Computed values

We ran DFT (PBEsol) on monoclinic Pb3Zn3SeTe5 in No. 8 and found that its mean first-shell distance at the Zn site is 2.843 angstrom.
When monoclinic Zn3N2 in No. 12 is calculated with r2SCAN meta-GGA, the mean first-shell distance at the Zn site is 2.186 angstrom.